{"compound": "P4/nmm WO3(001) on F-43m SiGe(110)", "method": "r2SCAN+rVV10 with HSE06 band edges", "valence band offset of the film with respect to the substrate [eV]": -2.27, "conduction band offset of the film with respect to the substrate [eV]": -1.61}
{"compound": "crystalline MoWN2 on top of amorphous ZrO2, with 4.5 interfacial O atoms per nm²", "method": "r2SCAN meta-GGA", "remark": "a learned potential made the glass", "electrode work function (WF) after interface cleavage [eV]": 5.848}
{"compound": "GaAs/In0.4375Al0.1875Ga0.375P heterojunction (substrate: GaAs(001))", "method": "HSE06 + SOC", "conduction band offset of the second layer with respect to the first layer [eV]": 0.303, "valence band offset of the first layer with respect to the second layer [eV]": 0.570, "theoretical bandgap of the first layer [eV]": 1.304, "theoretical bandgap of the second layer [eV]": 2.177}
{"compound": "LaAl0.5Lu0.5O3/Ba0.5Ca0.5SnO3 on Ba0.5Ca0.5SnO3(001)", "method": "a dielectric-dependent hybrid + SOC", "remark": "this method failed a lab check: barrier for electrons", "conduction band offset of the second layer with respect to the first layer [eV]": -3.401}
{"compound": "F-43m SiC(110) on Amm2 BaTiO3(100)", "method": "r2SCAN+rVV10 with HSE06 band edges", "valence band offset of the film with respect to the substrate [eV]": 2.58, "conduction band offset of the film with respect to the substrate [eV]": 1.29}
{"compound": "F-43m ZnS(100) on I-42m Cu2WS4(001)", "method": "r2SCAN+rVV10", "ideal work of separation (W_sep) [J/m²]": 0.46, "shortest interfacial contact distance [Å]": 2.78, "dipole potential step across the interface [eV]": 1.05}
{"compound": "CuBr(100) covered by ThOS(001)", "method": "r2SCAN+rVV10 with HSE06 band edges", "valence band offset of the film with respect to the substrate [eV]": -1.05, "conduction band offset of the film with respect to the substrate [eV]": -1.39}
{"compound": "BaCu2O2(001) contacted by PaAs(100)", "method": "r2SCAN+rVV10 with HSE06 band edges", "remark": "this method failed a lab check: a barrier's change between two metals on one substrate", "n-type Schottky barrier height [eV]": 0.07, "p-type Schottky barrier height [eV]": 2.52}